DFT results

GGA-PBEsol gives trigonal Al₂CaCu₂Sc in P-3m1 a resistivity times mean free path, ρλ (in the basal plane) of 13.85 10⁻¹⁶ Ω m², a resistivity times mean free path, ρλ (along c) of 18.10 10⁻¹⁶ Ω m², a Poisson's ratio (Hill average) of 0.230, a longitudinal speed of sound in a polycrystal of 5.642 km/s, a transverse speed of sound in a polycrystal of 3.340 km/s and an elastic Debye temperature of 415.1 K.
GGA-PBEsol gives MgPd2Ag in P4/mmm (on the lattice of MgPd2Zn) a resistivity times mean free path, ρλ (in the basal plane) of 11.73 10⁻¹⁶ Ω m² and a resistivity times mean free path, ρλ (along c) of 10.29 10⁻¹⁶ Ω m².
r²SCAN predicts that tetragonal RuTiZr in I4mm has a resistivity times mean free path, ρλ (in the basal plane) of 8.218 10⁻¹⁶ Ω m² and a resistivity times mean free path, ρλ (along c) of 19.18 10⁻¹⁶ Ω m².
GGA-PBEsol gives RhAlCu4 in P4/mmm a resistivity times mean free path, ρλ (in the basal plane) of 9.157 10⁻¹⁶ Ω m², a resistivity times mean free path, ρλ (along c) of 12.87 10⁻¹⁶ Ω m² and a Poisson's ratio (Hill average) of 0.375.
WC gives bcc Ta (+2.4% uniaxial strain along [111]) a resistivity times mean free path, ρλ (in the basal plane) of 4.256 10⁻¹⁶ Ω m² and a resistivity times mean free path, ρλ (along c) of 4.138 10⁻¹⁶ Ω m².
GGA-PBEsol gives tetragonal Mg₂Pt₃W in P4/mmm a resistivity times mean free path, ρλ (in the basal plane) of 10.79 10⁻¹⁶ Ω m², a resistivity times mean free path, ρλ (along c) of 17.91 10⁻¹⁶ Ω m², a Poisson's ratio (Hill average) of 0.269, a longitudinal speed of sound in a polycrystal of 4.548 km/s, a transverse speed of sound in a polycrystal of 2.556 km/s and an elastic Debye temperature of 341.1 K.
r²SCAN+rVV10 gives rhombohedral CNTiV in R3m a resistivity times mean free path, ρλ (in the basal plane) of 8.057 10⁻¹⁶ Ω m² and a resistivity times mean free path, ρλ (along c) of 14.53 10⁻¹⁶ Ω m².
r²SCAN predicts that rhombohedral HfNNbSi in R3m has a resistivity times mean free path, ρλ (in the basal plane) of 29.62 10⁻¹⁶ Ω m² and a resistivity times mean free path, ρλ (along c) of 43.02 10⁻¹⁶ Ω m².
GGA-PBEsol gives tetragonal Mo₃TaW₂ in P4/mmm a resistivity times mean free path, ρλ (in the basal plane) of 7.875 10⁻¹⁶ Ω m², a resistivity times mean free path, ρλ (along c) of 8.025 10⁻¹⁶ Ω m², a Poisson's ratio (Hill average) of 0.297, a longitudinal speed of sound in a polycrystal of 5.612 km/s, a transverse speed of sound in a polycrystal of 3.017 km/s and an elastic Debye temperature of 399.9 K.
GGA-PBEsol predicts that tetragonal ordered ScAl₀.₅Ga₀.₅ in P4/mmm (on the lattice of Sc2ZnGa) has a resistivity times mean free path, ρλ (in the basal plane) of 19.96 10⁻¹⁶ Ω m² and a resistivity times mean free path, ρλ (along c) of 19.70 10⁻¹⁶ Ω m².
GGA-PBEsol gives hexagonal Ga₂PtRhTi₂ in P-6m2 a resistivity times mean free path, ρλ (in the basal plane) of 16.68 10⁻¹⁶ Ω m², a resistivity times mean free path, ρλ (along c) of 6.010 10⁻¹⁶ Ω m², a Poisson's ratio (Hill average) of 0.371, a longitudinal speed of sound in a polycrystal of 4.934 km/s, a transverse speed of sound in a polycrystal of 2.236 km/s and an elastic Debye temperature of 307.4 K.
GGA-PBEsol predicts that NbRu2RhAl2 in P4mm has a resistivity times mean free path, ρλ (in the basal plane) of 11.01 10⁻¹⁶ Ω m², a resistivity times mean free path, ρλ (along c) of 33.98 10⁻¹⁶ Ω m², a Poisson's ratio (Hill average) of 0.318, a longitudinal speed of sound in a polycrystal of 6.171 km/s, a transverse speed of sound in a polycrystal of 3.190 km/s and an elastic Debye temperature of 440.9 K.